Calculated properties

rhombohedral In5NP4(11-20) (R3m), 6.1 Å film / DFT-r2SCAN / ionization energy: 5.25 eV
tetragonal Mg2SiTe4 (I-42m), bismuth on the silicon site (BiSi), 1 in 8 / MS-B86bl / net spin magnetisation per cell: 0.998 Bohr magnetons / largest local magnetic moment (spin contribution): 0.113 Bohr magnetons
brownmillerite GaMnSr2O5, neutral interstitial copper atom (Cu(i)), 36-atom cell / HISS / net spin magnetisation per cell: 17 Bohr magnetons / largest local magnetic moment (spin contribution): 3.817 Bohr magnetons
monoclinic AlZn2NaSeS3 (Cm) / SCAN+rVV10 (remark: doubtful) / harmonic average of the effective mass of holes over crystal directions: 1.012 m_0